Computed values

## TaMn2Fe5 [I4/mmm]
DFT (r2SCAN) results
Bader volume averaged over Ta sites: 14.2 Å3
Bader volume averaged over Mn sites: 12.5 Å3
Bader volume averaged over Fe sites: 12.9 Å3